r²SCAN gives Mn2FeZn [I-4m2] a net spin moment of 0.5 μB per atom. GGA-PBE predicts that Eu₂Zn₂Sb₂O [P-4m2, tetragonal] has a net spin moment of 2.0 μB per atom. r²SCAN gives SiO2 [Cmc21] a net spin moment of 0.0 μB per atom. r²SCAN gives Rb3K2Au4Cl [R-3m] a net spin moment of 0.0 μB per atom. GGA-PBE gives CrNb₂Se₄ [C2/m, monoclinic] a net spin moment of 0.0 μB per atom. GGA-PBE gives Bi₄MnS₇ [C2/m, monoclinic] a net spin moment of 0.0 μB per atom. r²SCAN gives MnV2O5 [Cmcm] a net spin moment of 0.0 μB per atom. GGA-PBE predicts that Sc₇ZrTi [Ama2, orthorhombic] has a net spin moment of 0.0 μB per atom.